## Li₂Na₂Nb₃O₁₂Ta [R3]
LDA results
remark: doubtful: it includes the strain energy of another functional's geometry
ΔH_mix relative to NaLiTa₂O₆ (R3) and NaLiNb₂O₆ (R3): 0.635 meV atom⁻¹